First-principles data

When CoSnCl5F (space group P1) is calculated with LDA, the total magnetic moment per atom is 0.38 μ_B/atom.
We ran PBEsol on L12 CrPd3 (space group Pm-3m) and found that its total magnetic moment per atom is 0.00 μ_B/atom.
We ran AM05 on Mg8Ir2MnCu (space group P422) (remark: not the ground state) and found that its total magnetic moment per atom is 0.36 μ_B/atom.
We ran PBEsol on intermetallic TaIrCoAl (space group R3m) and found that its total magnetic moment per atom is 0.00 μ_B/atom.